DFT results

Zr<sub>2</sub>Sn(100) surface (Pnma), 11.8 Å thick layer
functional: WC
work function: 3.70 eV

PdNi, (11-20)-oriented film, approximately 8 Å thick
functional: DFT-PBEsol
work function: 4.80 eV

LaCoC(010) surface (P2<sub>1</sub>/c), 9.4 Å thick layer
functional: BLYP
work function: 2.28 eV

Pt<sub>2</sub>Cu(100) surface (Cmcm), 3.8 Å thick layer
functional: DFT-HSE06
work function: 5.19 eV

AlB2-type tantalum diboride(11-20) surface, 4.6 Å thick layer
functional: DFT (LDA)
remark: doubtful
work function: 5.47 eV
observed: TaB2 (P6/mmm): work function 4.09 eV (298 K)

AuBi<sub>2</sub>Te(11-20) surface (R-3m), 6.3 Å thick layer
functional: DFT-PBEsol
work function: 4.39 eV

HfPt<sub>2</sub>, (101)-oriented film, ~13 Å slab cut parallel to {301} of the tetragonal parent structure, with Cu occupying the outermost Pt sites
functional: HISS+SOC
work function: 4.13 eV

YScCu, (110)-oriented film, ~12 Å thick, indexed on the ordered crystal's axes, outermost Cu replaced by Pd
functional: BLYP
remark: doubtful
work function: 2.17 eV

LaIrGe<sub>2</sub>Si(100) surface (I4mm), 8.8 Å thick layer
functional: DFT-HSE06
work function: 4.25 eV

Pd<sub>2</sub>Au<sub>3</sub>Sn<sub>2</sub>(010) surface (C2/m), 8.7 Å thick layer
functional: DFT-PBEsol
work function: 4.69 eV

Cs2ZnSi (Cmcm), (010) surface, 11.6 Å film
functional: DFT-PBEsol
work function: 2.04 eV

ZrS2, V substituting for Zr in a sheet, 25% V
functional: DFT-PBEsol
remark: doubtful
work function: 5.84 eV

FeCo2Ni2 (I4mm), (110) surface, 5.2 Å film
functional: DFT-HSE06
work function: 4.38 eV

SrCo<sub>2</sub>N<sub>2</sub>(101) surface (I4/mcm), 12.1 Å thick layer
functional: r2SCAN+rVV10
work function: 3.71 eV

Zr2PdAl, (110) film, about 11 Å thick, with Si for the outermost Al
functional: DFT-HSE06
work function: 3.57 eV

CrRu<sub>3</sub>(0001) surface (P6<sub>3</sub>/mmc), 8.4 Å thick layer
functional: DFT-r2SCAN
work function: 4.75 eV

Zr<sub>3</sub>S(010) surface (Cmcm), 15.0 Å thick layer
functional: DFT-PBEsol
work function: 4.01 eV

CoPdSi(100) surface (P4/nmm), 10.5 Å thick layer
functional: BEEF-vdW
work function: 4.87 eV

CoPt<sub>3</sub>Ni<sub>3</sub>, (010)-oriented film, ~7 Å thick, indexed on the ordered crystal's axes, outermost Pt replaced by Pd
functional: DFT-PBEsol
work function: 5.13 eV

BaRuP (P4/nmm), (101) surface, 14.9 Å film
functional: r2SCAN+SOC
work function: 3.15 eV

SrCa<sub>2</sub>Zn<sub>2</sub>Si<sub>2</sub>(11-20) surface (R-3m), 10.4 Å thick layer
functional: DFT-HSE06
work function: 3.28 eV

LaCuIn<sub>2</sub>(001) surface (Cmcm), 10.9 Å thick layer
functional: DFT-HSE06
work function: 4.07 eV

BaMg<sub>3</sub>Ga<sub>2</sub>(100) surface (C2/m), 7.7 Å thick layer
functional: DFT-PBEsol
work function: 3.27 eV

ordered InAs<sub>0.4</sub>Sb<sub>0.6</sub>(11-20) surface (R-3m), 6.1 Å thick layer
functional: DFT-HSE06
work function: 4.24 eV

clinocervantite (antimony tetroxide), (001) surface plane, 3.9 Å thick layer
functional: DFT-r2SCAN
work function: 6.27 eV

Ca<sub>2</sub>LaAu<sub>2</sub>, (101)-oriented film, ~8 Å thick, indexed on the ordered crystal's axes, outermost Ca replaced by Mg
functional: DFT-PBEsol
work function: 3.15 eV

PtPdTe<sub>3</sub>S, Cu incorporated on the Pt sublattice (Cu<sub>Pt</sub>) in a sheet, on 1 of 4 sublattice sites
functional: SCAN+rVV10
remark: doubtful: the cell isn't fully relaxed
work function: 4.68 eV

Rh<sub>2</sub>Pd<sub>13</sub>(100) surface (P-1), 9.0 Å thick layer
functional: DFT-PBEsol
work function: 4.97 eV

Rh<sub>4</sub>Zn<sub>3</sub>Sb(100) surface (I4/mmm), 6.5 Å thick layer
functional: DFT-r2SCAN
work function: 4.68 eV

Pd<sub>2</sub>PtSn<sub>2</sub>(100) surface (Cmc2<sub>1</sub>), 8.6 Å thick layer
functional: DFT-HSE06
work function: 4.60 eV

Ta<sub>7</sub>Rh<sub>6</sub>(10-11) surface (R-3m), 13.3 Å thick layer
functional: r2SCAN+D3(BJ)-ATM+SOC
work function: 4.33 eV

LaGaSe2 (Cmcm), (110) surface, 8.2 Å film
functional: DFT-PBEsol
work function: 4.16 eV